Simulation summary

We ran DFT (r2SCAN) on SrMoON2 (Pmc2_1, orthorhombic) and found that its E(VB) − E(VB−1) is 0.00 eV. When RaMg2Se3 (Immm, orthorhombic) is calculated with r2SCAN+rVV10, the E(VB) − E(VB−1) is 0.41 eV.